First-principles data

When the (0 1 0) facet of ZnBi2F8 in #12 (t_film = 3.7 Å) is calculated with GGA-PBEsol, the surface energy γ is 0.36 J/m².
When the (1 0 1) facet of Sc3Rh2Al in #123 (t_film = 12.3 Å) is calculated with MACE-MPA-0 (machine-learned potential), the surface energy γ is 1.68 J/m².
We ran r²SCAN on the (0 1 0) facet of MgNiSi in #62 (t_film = 5.9 Å) and found that its surface energy γ is 1.51 J/m².
When the (0001) facet of NiCu2 in #164 (t_film = 6.1 Å) is calculated with MS-B86bl, the surface energy γ is 1.52 J/m².
When the (1 0 0) facet of Pd7CuP2 in #139 (t_film = 3.9 Å) is calculated with r²SCAN, the surface energy γ is 1.29 J/m².
We ran HSE on the (1 0 0) facet of Cs2AgCuBr6 in #139 (t_film = 7.4 Å) and found that its surface energy γ is 0.10 J/m².
When the (1 1 0) facet of Zr4Ta2C5 in #12 (t_film = 9.3 Å) is calculated with DFT-LDA, the surface energy γ is 3.15 J/m².
We ran HSE on the (0 1 0) facet of Ba2IrO3 in #71 (t_film = 6.0 Å) (remark: doubtful: it includes the strain energy of another functional's geometry) and found that its surface energy γ is 1.20 J/m².
When the (100) surface of Na3AuO2 in P42/mnm (9.7 Å film) is calculated with MACE-MPA-0 (machine-learned potential), the surface energy γ is 0.52 J/m².
We ran r²SCAN on the (11-20) surface of SrAg2Zn in R3m (6.8 Å film) (remark: doubtful: the cells may differ in a second way, such as a distortion that only some of them made, so their differences needn't come from the stated change) and found that its surface energy γ is 0.75 J/m².
We ran r²SCAN on the (11-20) facet of Co5Pd3 in #156 (t_film = 6.5 Å) and found that its surface energy γ is 1.92 J/m².
We ran PET-MAD-S 1.6 (machine-learned potential) on the (0 1 0) facet of CuZn3Ga in #63 (t_film = 11.5 Å) and found that its surface energy γ is 0.96 J/m².
When the (0 1 0) facet of Sc3Co2Si4 in #12 (t_film = 3.9 Å) is calculated with DFT-LDA (remark: doubtful: it includes the strain energy of another functional's geometry), the surface energy γ is 2.15 J/m².
We ran HISS on the (1 1 0) facet of tantalum monoxide in #221 (t_film = 9.9 Å) (remark: doubtful: it includes the strain energy of another functional's geometry) and found that its surface energy γ is 3.11 J/m².
When the (1 0 0) facet of PdAu4Ag3 in #139 (t_film = 10.1 Å) is calculated with GGA-PBEsol, the surface energy γ is 1.26 J/m².
When the (0 1 0) facet of Sc2GaAlN4 in #12 (t_film = 7.7 Å) is calculated with DFT-LDA (remark: doubtful: it includes the strain energy of another functional's geometry), the surface energy γ is 2.80 J/m².
When the (10-10) facet of SrPtIn in #189 (t_film = 19.7 Å) is calculated with HSE (remark: doubtful: it includes the strain energy of another functional's geometry), the surface energy γ is 0.77 J/m².
When the (1 0 0) facet of BaNiO2 in #63 (t_film = 5.6 Å) is calculated with GGA-PBEsol, the surface energy γ is 0.96 J/m².
When the (100) surface of NbW2Mo8 in C2/m (11.2 Å film) is calculated with r2SCAN+SOC (remark: doubtful: it includes the strain energy of another functional's geometry), the surface energy γ is 3.71 J/m².
When the (1 1 0) facet of IrRhZnSi in #216 (t_film = 4.2 Å) is calculated with r²SCAN, the surface energy γ is 1.61 J/m².
We ran GGA-PBEsol on the (0 0 1) facet of IrAl3 in #63 (t_film = 8.4 Å) and found that its surface energy γ is 1.98 J/m².
When the (11-20) facet of MgCuAs in #156 (t_film = 4.1 Å) is calculated with HSE (remark: doubtful: it includes the strain energy of another functional's geometry), the surface energy γ is 0.72 J/m².
When the (1 0 0) facet of Cd2SeTe in #129 (t_film = 4.2 Å) is calculated with GGA-PBEsol, the surface energy γ is 0.34 J/m².
We ran PET-OMAD-S (machine-learned potential) on the (0001) facet of TaAlSi in #153 (t_film = 13.5 Å) and found that its surface energy γ is 2.20 J/m².
When the (0 1 0) facet of Ta2VO6 in #12 (t_film = 5.6 Å) is calculated with GGA-PBEsol, the surface energy γ is 1.09 J/m².
When the (1 0 0) facet of CaZn2AlSi in #44 (t_film = 12.0 Å) is calculated with DFT-LDA (remark: doubtful: it includes the strain energy of another functional's geometry), the surface energy γ is 1.20 J/m².
When the (1 1 0) facet of rock-salt plutonium monotelluride (t_film = 8.7 Å) is calculated with DFT-LDA (remark: doubtful: it includes the strain energy of another functional's geometry), the surface energy γ is 1.06 J/m².
We ran r2SCAN+SOC on the (11-20) facet of Sc2Zr3Zn2 in #160 (t_film = 4.8 Å) (remark: doubtful: it includes the strain energy of another functional's geometry) and found that its surface energy γ is 1.48 J/m².
We ran HSE on the (0 0 1) facet of Cs2PbCl2Br2 in #139 (t_film = 8.9 Å) and found that its surface energy γ is 0.08 J/m².
When the (0 0 1) facet of TaNb2Mo2Si10 in #69 (t_film = 11.4 Å) is calculated with MACE-MPA-0 (machine-learned potential), the surface energy γ is 1.79 J/m².
We ran r2SCAN+D3(BJ)-ATM on the (11-20) facet of V3PO7 in #160 (t_film = 12.0 Å) (remark: doubtful: it includes the strain energy of another functional's geometry) and found that its surface energy γ is 1.71 J/m².
When the (1 0 0) facet of WTi3C4 in #139 (t_film = 10.7 Å) is calculated with PET-OMat-S (machine-learned potential), the surface energy γ is 1.35 J/m².